compound, symmetry, system, method, remark, result
a shorted capacitor of polar (Pca21) HfO2 (001) between Ir(111) electrodes, -, "8 cation planes thick, fcc Ir strained to fit the film, abrupt single-domain model, polarization counted from cubic fluorite", PBEsol with a finer k-mesh on r2SCAN+rVV10 geometries, the same calculation in HSE06 missed its lab check; the electrode is strained by up to 6.4%, n-type Schottky barrier with polarisation pointing away from the interface 2.52 eV; n-type Schottky barrier with polarisation pointing towards the interface 2.57 eV; p-type SBH (polarization away from the interface) 1.86 eV; hole injection barrier at the electrode to which the polarization points 1.81 eV
aluminum–arsenic neutral-atom pair in isolation, -, "lowest electronic state found, spin-unrestricted", scalar-relativistic r2SCAN, -, net unpaired electron count at an internuclear distance of 1.1 Å 0.00; net unpaired electron count at an internuclear distance of 1.2 Å 0.00; net unpaired electron count at an internuclear distance of 1.3 Å 0.00; net unpaired electron count at an internuclear distance of 1.4 Å 0.00; net unpaired electron count at an internuclear distance of 1.5 Å 0.00; net unpaired electron count at an internuclear distance of 1.6 Å 0.00
cubic BAs, F-43m, "Si on B's site, charge +1, no free-carrier scattering, 1e20 defects/cm³", PBEsol (partly with r2SCAN force constants) + T-matrix and Boltzmann transport, the same calculation in r2SCAN missed its lab check on dopants that give free carriers, mean phonon-defect scattering rate at 1.5 THz (force-constant perturbation only) 0.051 ns⁻¹; mean phonon-defect scattering rate at 2 THz (force-constant perturbation only) 0.18 ns⁻¹; mean phonon-defect scattering rate at 3 THz (force-constant perturbation only) 1.6 ns⁻¹; mean phonon-defect scattering rate at 4 THz (force-constant perturbation only) 21 ns⁻¹; mean phonon-defect scattering rate at 6 THz (force-constant perturbation only) 29 ns⁻¹; mean phonon-defect scattering rate at 8 THz (force-constant perturbation only) 11 ns⁻¹
gaseous AsMe(NCO), -, name: (isocyanato)(methyl)arsenic, ωB97M-V//ωB97X-D3(BJ), not checked against measurements, EA_adiab 1.34 eV
gas-phase dissociative ionization e⁻ + AlEtCl2 → AlCl2⁺ + C2H5 + 2 e⁻, -, -, B2GP-PLYP-D3(BJ)//ωB97X-D3(BJ), not checked against measurements, thermochemical onset at 0 K 11.09 eV
the gas-phase dissociative ionization e⁻ + Ge2H4 → GeH2GeH + H⁺ + 2 e⁻, -, parent molecule: digermene, PBE0-D3(BJ)//ωB97X-D3(BJ), not checked against measurements, thermochemical onset at 0 K 16.34 eV
amorphous oxide of In and Zn in the atomic ratio 5:1, -, "O atom (bonded to 4 In at 2.07 to 2.33 Å), defect-free, quenched sample 2", r²SCAN, such values missed their lab check; a learned potential made the glass, oxygen-17 quadrupolar coupling C_Q 3.09 MHz; EFG asymmetry parameter η 0.74
baddeleyite-type HfO2, -, "aluminum dopant on a hafnium site, charge +1, spin 1, about C1 symmetry, nucleus: O with 1 Al at 2.10 Å and 2 Hf at 2.25 to 2.36 Å, with the most spin", HSE06, "a lower, rearranged state exists", isotropic ¹⁷O hyperfine constant A_iso -27.1 MHz; anisotropic ¹⁷O hyperfine coupling constant b (A∥ = a + 2b) -63.1 MHz; ¹⁷O NQCC -13.9 MHz; EFG asymmetry parameter η 0.19; net spin within the atom's Voronoi cell 0.898 electrons; s-orbital spin population in the atom's PAW sphere 0.013 electrons
pristine Pt(111), -, "3-hexyne adsorbed, 1.07 nm² cell", r2SCAN+rVV10, its electronic state is in doubt, minimum C(molecule)–Pt(surface) distance 2.01 Å; maximum C-C bond elongation in the molecule upon adsorption 16 %; net Bader charge of the adsorbed molecule 0.02 e
Ru(0001) with adsorbed RuCl4, -, -, RPBE//rev-vdW-DF2, the same calculation in rev-vdW-DF2 missed its lab check on binding energies, harmonic Gibbs free energy of adsorption at 10 Pa and 200 °C -2.47 eV; harmonic Gibbs free energy of adsorption at 10 Pa and 300 °C -2.18 eV; harmonic Gibbs free energy of adsorption at 10 Pa and 400 °C -1.90 eV
Si-I, -, "tantalum substitutional, charge -1, spin 1, about Td symmetry, nucleus: Si with 4 Si at 2.36 Å, 6.67 Å from the atom with the most spin, mean of 12 alike", HSE06, -, net spin within the atom's Voronoi cell 0.001 electrons
gas-phase reaction TiCp2Me2 + H2 → TiCpHMe2 + CpH, -, -, transition-state theory on ωB97M-V//PBE0-D3(BJ), not checked against measurements, common logarithm of the pseudo-unimolecular rate constant in s⁻¹ at 200 °C with the co-reactant at 100 Pa -19.2; common logarithm of the pseudo-unimolecular rate constant in s⁻¹ at 300 °C with the co-reactant at 100 Pa -15.0; common logarithm of the pseudo-unimolecular rate constant in s⁻¹ at 400 °C with the co-reactant at 100 Pa -12.0
gas-phase dissociative electron attachment e⁻ + Ru(Me-amd)(CO)2 → Ru(Me-amd)(CO)⁻ + CO, -, "Me-amd: N,N'-dimethylacetamidinato", r2SCAN-D4//ωB97X-D3(BJ), not checked against measurements, thermochemical onset at 0 K 1.50 eV
amorphous phase of In-Ga-Zn-O with 1:3:2 cation stoichiometry, -, "Zn atom (with a share of the trapped electrons; neighbours O at 1.97 and 2.02 Å; nearest metal In at 2.72 Å; 1.66 Å from the defect) at an O vacancy (charge 0; the missing O was bonded to 1 In, 1 Ga and 1 Zn; nearest metals Zn at 1.7 Å, In at 2.0 Å, Ga at 2.6 Å, Zn at 3.2 Å and Ga at 3.6 Å)", r2SCAN ΔSCF, not checked against measurements; a learned potential made the glass, XPS chemical shift ΔE_b of the Zn 2p level relative to its mean in the defect-free film 0.04 eV
the gas-phase ion-pair formation e⁻ + RhCp(C4H6) → Rh(C4H6)⁺ + Cp⁻ + e⁻, -, ligand: butadiene, r2SCAN-D4//ωB97X-D3(BJ), not checked against measurements, thermochemical onset at 0 K 8.88 eV
oxygen vacancy (V_O) in amorphous indium gallium zinc oxide with In:Ga:Zn = 1:3:6, -, mean over O sites bonded to 3 Ga, r²SCAN, a learned potential made the glass; not checked against measurements, "energy relative to the mean O site, charge state +2 0.03 eV"
amorphous Al2O3 surface bearing 7.2 OH groups per nm², -, "reaction O-H* + Ru(EtCp)2 → O-Ru(EtCp)* + EtCpH (Ru(EtCp)2 = bis(ethylcyclopentadienyl)ruthenium) at a full inhibitor layer of bis(dimethylamino)dimethylsilane (bound by SiMe2(NMe2)2 + H* → SiC4H12N* + C2H7N; 1.8 per nm²), less one molecule per cell,, 1.11 nm² cell", r2SCAN+rVV10, an unconfirmed saddle; one patch of a glass that a learned potential made; the slab has a lower form, "length of the reacting H–C bond in the transition-state structure 1.12 Å; length of the reacting Ru–O bond in the transition-state structure 3.00 Å; length of the reacting O–H bond in the transition-state structure 1.98 Å; minimum reacting Ru-C separation at the transition state among 5 2.18 Å; reacting Ru-C distance at the transition state, longest of 5 2.43 Å"
InGaZnO4 (R3m) with Nb on 11.1% of the In sites (1.4×10²¹ cm⁻³), -, "crystal with Ga and Zn in separate layers, periodic array of neutral dopants, at the undoped r2SCAN lattice, site symmetry m, no spin-orbit coupling", HSE06 on r2SCAN geometries, "this method missed its lab check; another form is close in energy, and other methods may prefer it", Moss–Burstein shift from rigid-band filling of the pure host to the same electron concentration 1.341 eV; optical effective mass m*_opt from rigidly filling the undoped host's conduction band with as many electrons 0.455 m_e; unscreened intraband plasma energy ħω_p of the dopant-free host with the Fermi level rigidly shifted to the same electron density 2.03 eV
O atom adsorbed on Rh(111) at a CH2CHCH2 precoverage of 2.0 nm⁻², -, 1.01 nm² cell, optB88-vdW//rev-vdW-DF2, the same calculation in rev-vdW-DF2 missed its lab check on clean surfaces, "formation energy relative to H2O(g) and H2(g) 0.11 eV; change in adsorbate binding energy from the clean surface (positive = weakened, negative = strengthened) -0.05 eV"
gas-phase reaction HI → H + I, -, -, RPBE//PBE0-D3(BJ), not checked against measurements, enthalpy change for the reaction at 298 K 278.6 kJ/mol
"c-ZrO2 (110) slab in vacuum (Fm-3m, 7 cation layers)", -, "bare, held to its symmetry", HSE06 on r2SCAN+rVV10 geometries, not checked against measurements; keeps its phase only while its symmetry is held; the k-mesh can miss a band edge, "EA (bulk band edge, mean of both faces) 1.27 eV"
amorphous TiO2 surface bearing 4.1 OH groups per nm², -, "reaction O-H* + Ru(tmm)(CO)3 → O-Ru(CO)3(tmm·H)* (Ru(tmm)(CO)3 = tricarbonyl(trimethylenemethane)ruthenium) at a full inhibitor layer of (dimethylamino)trimethylsilane (bound by SiMe3(NMe2) + H* → SiC3H9* + C2H7N; 3.4 per nm²), less one molecule per cell,, 1.46 nm² cell, gas at 10 Pa", transition-state theory on r2SCAN+rVV10, "not checked against measurements; one patch of a glass that a learned potential made; the product can fall back, so it assumes a further step that takes 1 s; with estimated vibrations", "log₁₀ of the net reaction rate per surface site (s⁻¹) at 150 °C, side reactions ignored -5.0; log₁₀ of the net reaction rate per surface site (s⁻¹) at 250 °C, side reactions ignored -6.7; log₁₀ of the net reaction rate per surface site (s⁻¹) at 350 °C, side reactions ignored -7.9"
Pd solute at the Σ5(310)[001] STGB in fcc Cu, -, one solute atom per 0.81 nm², r²SCAN, not checked against measurements, E(solute at its as-cleaved free-surface site) − E(solute on a substitutional site in bulk Cu) -0.08 eV
a single Fe adatom on monolayer MoS2, -, -, transition-state theory on r2SCAN+rVV10, this method missed its lab check on barriers, single-path hopping rate in the most favourable direction at 25 °C 0.57 s⁻¹; single-path hopping rate in the most favourable direction at 100 °C 240 s⁻¹; single-path hopping rate in the most favourable direction at 250 °C 240000 s⁻¹; single-path hopping rate in the most favourable direction at 400 °C 1.1e+07 s⁻¹
amorphous SiO2 bearing 4.1 OH groups per square nanometer, -, "Cl atom (in ClSi; bonded to Si) of the adsorbed product of the step O-H* + (O)2SiCl2* → (O)3SiCl* + HCl (earlier: SiCl4 binds at O-H and loses Cl as HCl, then the grafted group loses Cl as HCl to another O-H), coverage 0.69 per nm²", PBEsol ΔSCF on r2SCAN+rVV10 geometries, "its lab check passed, but had no case like this; one small patch, and a learned potential made the glass; the surface is metastable, as it has a lower form; the product may have lower forms", "Cl 2p3/2 binding energy (referenced to the vacuum level of the adsorbate-free surface, calibrated to one measured line) 205.73 eV"
oxygen vacancy with 2 incorporated hydrogen atoms near the interface of amorphous Al2O3 on amorphous InGaZnO4, -, 6.4 Å into the amorphous InGaZnO4 from interface 1, HSE06, one site in one model; the defect moves or rebonds away from this site; a lower structure may be missing; the passivant doesn't stay bonded at the defect; its depth differs with its charge; includes a wider rearrangement of the stack; not checked against measurements, "H binding energy, positive when bound, referenced to 2 separate H_i 4.7 Å into a-InGaZnO4, E_F at the VBM of a-InGaZnO4 -1.53 eV; binding energy relative to 2 separated H interstitials 4.7 Å deep in amorphous InGaZnO4 (positive for binding), with the Fermi level at the a-InGaZnO4 midgap -1.53 eV"
antipolar orthorhombic (Pbca) HfO2 with In on 12.5% of the cation sites and Nb on 12.5% of the cation sites, -, "stress-free, one quasi-random Hf24In4Nb4O64 cell", PBEsol, not checked against measurements, calculated electronic band gap (counting any defect levels) 3.0 eV
Cp(ads) → cyclo[CCHCHCHCH](ads) + H(ads) on CoSi2(110) (Co/Si termination), -, -, rev-vdW-DF2, not checked against measurements, "energy change of the surface reaction, each species adsorbed on its own 0.38 eV"
the gas-phase ion-pair formation e⁻ + WF4(OH) → WF4⁺ + OH⁻ + e⁻, -, -, PBE0-D3(BJ)//ωB97X-D3(BJ), not checked against measurements, thermochemical onset at 0 K 11.27 eV
amorphous phase of In-Ga-Zn-O with 2:3:1 cation stoichiometry, -, "Ga atom (bonded to 4 O; 3.74 Å from the defect) at an O vacancy holding one H (charge -1; as H on metal; the missing O was bonded to 2 In and 1 Ga; nearest metals Ga at 1.8 Å, In at 2.2 Å, In at 2.2 Å, Ga at 3.4 Å and In at 3.5 Å)", HSE06 on r2SCAN geometries, "such values missed their lab check; a learned potential made the glass; it may ionize in a larger cell; metals trap two of the electrons, and in HSE06 such forms are almost never as stable as charge +1; includes a lasting rearrangement of the glass; the sign means little, as η is near 1", ⁷¹Ga C_Q 9.2 MHz
HfO2/SiO2/(110) Si heterostructure, -, Hf atom (bonded to 6 O at 1.94 to 2.21 Å; 0.4 Å into the amorphous SiO2 from the SiO2/HfO2 interface nearest the channel's upper face) in a stack, HSE06, one small model of the interface, ground-state IAO charge of Hf 1.65 e
hcp Ti, -, "copper–vacancy pair, in the lowest form on its migration path", RPBE, a rival form or path lies close; the same calculation in PBEsol missed its lab check, "P_min, lowest principal value of the elastic dipole tensor P_ij (P > 0 for expansion) -10.0 eV; second-largest principal component of the elastic dipole tensor (positive if the defect expands the lattice) -8.5 eV; largest principal value of the elastic dipole tensor (positive for lattice expansion) -5.9 eV"